{"compound": "monoclinic PdSeO3", "space_group": "C2/m", "method": "HISS", "remark": "doubtful: differences from other cells or methods may come from unequal k-meshes, smearings or other settings", "electron band mass [m_0]": 1.26}
{"compound": "tetragonal Ti4PtZn intermetallic", "space_group": "P4/mmm", "method": "DFT-PBEsol", "remark": "without LO-TO splitting", "highest optical phonon frequency at Γ [cm^-1]": 312}
{"compound": "Sc4AsTe3Se", "space_group": "Cm", "method": "DFT-r2SCAN", "atomic volume [A^3/atom]": 25.8}
{"compound": "monoclinic ScSbO4 (0 0 1) surface", "space_group": "P2_1/c", "system": "slab thickness = 13.2 Å", "method": "r²SCAN+D3(BJ)", "surface formation energy [J/m²]": 1.76}
{"compound": "orthorhombic W4Mo4Cr intermetallic", "space_group": "Fmmm", "method": "MACE-MPA-0 (machine-learned potential)", "formation enthalpy [eV atom⁻¹]": 0.03}
{"compound": "monoclinic Al2In6P5Sb3", "space_group": "Pm", "method": "DFT-r2SCAN", "lattice parameter a [Å]": 7.397, "unit cell dimension b [Å]": 4.267, "lattice parameter c [Å]": 14.21}
{"compound": "tetragonal YTaAl intermetallic", "space_group": "P4/nmm", "system": "(1 0 0) facet, slab thickness = 4.1 Å", "method": "vdW-DF", "workfunction [eV]": 2.98}
{"compound": "trigonal TiNb3Co8 intermetallic", "space_group": "P3m1", "system": "substitutional tin on the niobium site (SnNb) (next to 12 Co and 4 Nb), substituted fraction x = 1/9", "method": "r²SCAN+rVV10", "remark": "doubtful: it includes the strain energy of another functional's geometry", "energy of substitution [eV]": 0.11}